First-principles data

- low-density non-crystalline InGaZnO4 (mass density 5.24 g/cm³), 13 non-hydroxyl O atoms (those within 4 Å of the defect) at interstitial H (charge +1; as a hydroxyl; nearest metals In at 2.6 Å, Zn at 2.6 Å, Ga at 2.7 Å, In at 2.8 Å and Zn at 2.8 Å): r²SCAN (remark: not checked against measurements; a learned potential made the glass; without the cell's charged background, about 0.2 eV higher per unit of positive charge) mean initial-state ΔEB(O 1s) relative to the same atoms with no defect 0.11 eV